{"formula": "Ca1 F5 Ga1", "sg": "C2/c, #15", "xc": "r2SCAN", "wavenumber of the highest-lying longitudinal polar phonon [cm⁻¹]": 681}